PBEsol gives GaScYN3 (P3m1) a cell parameter a of 3.233 Å and a cell length c of 15.36 Å.

PBEsol gives an atomically thin sheet of MoSeTe a cell parameter a of 3.379 Å, an average nearest-neighbour interatomic distance of 2.585 Å, a vertical height h between the lowest and highest atoms of 3.469 Å and an average nearest-neighbor distance around Mo (CN = 6) of 2.612 Å.

PBE+D3(BJ) gives VMoS2Se2 (P3m1) a cell parameter a of 3.212 Å and a cell length c of 12.21 Å.

PBEsol predicts that GaIn4Sb5 (Imm2) has a cell parameter a of 4.553 Å, a lattice constant b of 22.70 Å, a cell length c of 6.400 Å, a mass per unit volume of 5.713 g/cm^3, an average nearest-neighbour interatomic distance of 2.747 Å and an average nearest-neighbor distance around Sb (CN = 4) of 2.781 Å.